According to PBEsol+SOC, Se (Pm$\bar{3}$m, No. 221) has a DOS near E$_{F}$ (about ±0.4 eV) of 0.520 states/eV per atom.